the coincidence interface of NiAl(110) with Ta-terminated WC-type TaN(0001) (commensurate 13:20 interface supercell, rotated 16.1°, TaN strained 1.5%/-0.6%) was studied in r2SCAN (remark: not checked against measurements; an idealized interface), where its Wcl inside NiAl (interfacial NiAl layer stays attached) equals 3.11 J/m².